First-principles data

LaZnC (C2/m), Cu substituting for Zn, 1 in 8 | optB88-vdW | density of states within about 0.4 eV of the Fermi energy 0.706 states/eV per atom